DFT results

[ωB97M-V/SMD//B3LYP-D4 with no outer waters] TaO(C6H4O2)(OH)3²⁻ (aq), octahedral, singlet, ligand bound by 2 phenolic O; ligand, in any protonation state: catecholate: intrinsic atomic orbital charge on Ta = 1.86 e, intrinsic atomic orbital charge on the catecholate ligand = -1.34 e, mean intrinsic atomic orbital charge per hydroxide ligand = -0.54 e, intrinsic atomic orbital charge on the oxo ligand = -0.89 e, intrinsic atomic orbital charge on the most positive H = 0.390 e